La0.8Zr0.2O1.6 on a GaN substrate by DFT-r2SCAN (remark: a learned potential made the glass) => dielectric layer mass density 6.03 g/cm³, high-frequency dielectric constant of the insulator 4.28
Rb2P3 (111) [Fmmm] on top of RuSe2 (100) [Pa-3] by r²SCAN+rVV10 with HSE06 band edges => VBM of Rb2P3 relative to RuSe2 1.19 eV, CBM of Rb2P3 relative to RuSe2 1.32 eV
K2Pt (110) [Fm-3m] grown on BaSnO3 (110) [Pm-3m] by r²SCAN+rVV10 => interface separation energy 1.39 J m-2, minimum interfacial distance 2.47 Å, interface dipole -2.49 eV
Tc (0001) [P6_3/mmc] grown on LaS (100) [Fm-3m] by r²SCAN+rVV10 => interface separation energy 2.08 J m-2, minimum interfacial distance 2.52 Å, contact potential difference Φ(Tc) − Φ(LaS) 2.73 eV
Pd (001)/orthorhombic perovskite-structured CaSnO3 (001) stack by r²SCAN+rVV10 with HSE06 band edges => n-type Schottky barrier height 1.18 eV
I41/amd Mo2N(001) on Pnma MoO3(100) by r²SCAN+rVV10 => minimum interfacial distance 1.93 Å, interface dipole -2.92 eV
InOBr/WSeTe bilayer by r²SCAN+rVV10 with HSE06 band edges (remark: this method failed a lab check: barrier for holes) => VBM of WSeTe relative to InOBr 3.24 eV
TaC (100) [Fm-3m]/Ga2AsP (100) [P-4m2] [zincblende (110)] Schottky contact, fit 3 by r²SCAN+rVV10 with HSE06 band edges (remark: this method failed a lab check: a barrier's change between two metals on one substrate) => n-type Schottky barrier height 1.11 eV, p-type Schottky barrier height 0.651 eV
HfO2 (001) [P4_2/nmc] grown on BaSe3 (001) [P-42_1m] by r²SCAN+rVV10 => interface separation energy 0.589 J m-2, minimum interfacial distance 2.51 Å, interface dipole 0.0695 eV
P21/m HfSe3(001) on Pnma SrTa2O6(100) by r²SCAN+rVV10 => interface separation energy 0.334 J m-2, minimum interfacial distance 3.22 Å, interface dipole -0.0450 eV
monolayer MoSi2N4 on ZrSiS by r²SCAN+rVV10 => rigid work of separation 0.313 J m-2, interfacial spacing 3.27 Å, work function Φ of the contact 4.84 eV, sheet-induced vacuum level shift -0.0809 eV
TiN (100) [Fm-3m] grown on TiPtSn (110) [F-43m] by r²SCAN+rVV10 => minimum interfacial distance 2.21 Å, interface dipole -1.71 eV
Ge0.875Sn0.125/Ge, strained to Ge0.875Sn0.125 (001) by HSE06 + spin-orbit coupling => CBM of Ge relative to Ge0.875Sn0.125 0.115 eV, VBM of Ge0.875Sn0.125 relative to Ge 0.0185 eV, computed energy gap of Ge0.875Sn0.125 0.268 eV, computed energy gap of Ge 0.401 eV
Pbcm TlF(201) on Fd-3m Si(110), fit 2 by r²SCAN+rVV10 with HSE06 band edges => VBM of TlF relative to Si -2.01 eV, CBM of TlF relative to Si 0.372 eV
CaB2O4 (001) [Pbcn] grown on CaS (100) [Fm-3m] by r²SCAN+rVV10 => interface separation energy 0.567 J m-2, minimum interfacial distance 2.35 Å, interface dipole -0.109 eV
LaZn (111) [Pm-3m] grown on Au (111) [Fm-3m] by r²SCAN+rVV10 => interface separation energy 2.93 J m-2, minimum interfacial distance 2.59 Å, contact potential difference Φ(LaZn) − Φ(Au) -2.74 eV
In0.875Ga0.125P0.875Sb0.125/In0.25Ga0.75P0.25Sb0.75, strained to In0.875Ga0.125As (001) by HSE06 + spin-orbit coupling => CBM of In0.25Ga0.75P0.25Sb0.75 relative to In0.875Ga0.125P0.875Sb0.125 0.275 eV, VBM of In0.875Ga0.125P0.875Sb0.125 relative to In0.25Ga0.75P0.25Sb0.75 -0.529 eV, computed energy gap of In0.875Ga0.125P0.875Sb0.125 0.822 eV, computed energy gap of In0.25Ga0.75P0.25Sb0.75 0.567 eV
CrCu2Se4 bilayer by r²SCAN+rVV10 (remark: this method failed a lab check: work of separation) => separation work 0.355 J m-2
GaF3 (01-12) [R-3c] on top of InGaN2 (010) [Pmc2_1] [wurtzite (10-10)] by r²SCAN+rVV10 with HSE06 band edges => VBM of GaF3 relative to InGaN2 -4.24 eV, CBM of GaF3 relative to InGaN2 1.92 eV
Pm-3m HoHg(100) on P4/mbm RbAlF4(001) by r²SCAN+rVV10 (remark: this method failed a lab check: work of separation) => interface separation energy 0.209 J m-2
InPO4 on a GaN substrate by r²SCAN with hybrid band edges (remark: a learned potential made the glass) => hole barrier height 1.97 eV
HoHg (110) [Pm-3m]/Sc2Si2O7 (110) [C2/m] Schottky contact, fit 2 by r²SCAN+rVV10 with HSE06 band edges (remark: this method failed a lab check: a barrier's change between two metals on one substrate; 4f levels left out) => n-type Schottky barrier height 1.29 eV, p-type Schottky barrier height 5.10 eV
KYS2 (10-14) [R-3m] grown on VFeSb (110) [F-43m] by r²SCAN+rVV10 => interface separation energy 0.869 J m-2, minimum interfacial distance 2.40 Å, interface dipole -1.24 eV
Ag (110) [Fm-3m]/SrZrO3 (010) [Pnma] Schottky contact, fit 4 by r²SCAN+rVV10 with HSE06 band edges (remark: this method failed a lab check: a barrier's change between two metals on one substrate) => n-type Schottky barrier height 1.85 eV, p-type Schottky barrier height 3.45 eV